First-principles data

With r2SCAN meta-GGA, we obtain for Sc3GaO4 [R-3] a volume of 13.1 Å³ per atom.

Calculations on alpha-B2O3 [P3121] with derived from r2SCAN and from AFQMC on cohesion (with the RPA's size correction) yield a cohesive energy per volume by AFQMC of 0.725 eV/Å³.

Calculations on monoclinic PdCu2GeO5 [No. 4] with r2SCAN meta-GGA yield a volume of 10.6 Å³ per atom.

Calculations on the (1 0 0) face of tetragonal Ni3CuO4 [No. 139] with r2SCAN meta-GGA yield a surface energy of 0.96 J/m².

With PBEsol+DMFT at 600 K with a fixed double counting, paramagnetic, we obtain for MoFeGe [Pnma] (double counting: fixed, bands: pbesol, kelvin: 600) a paramagnet's gap by DMFT of 0.0 eV, a paramagnet's largest lasting local moment along one axis by DMFT of 1.63 μB and a largest instantaneous local moment along one axis by DMFT of 2.22 μB.

With r2SCAN meta-GGA, we obtain for the (2 3 0) face of monoclinic ZnCu2GeS4 [No. 7] a surface energy of 0.48 J/m².

With r2SCAN meta-GGA, we obtain for cubic PoO2 [No. 225] a net moment of 0.00 μB per atom.

With PBEsol+DMFT at 600 K with a fixed double counting, we obtain for cubic Co7Ge [No. 229] (double counting: fixed, bands: pbesol, kelvin: 600) a magnetic ions' share of the states at the poorer edge of the gap by DMFT, taken as 0 if there is no gap or a wide band sets it of 0.00 %.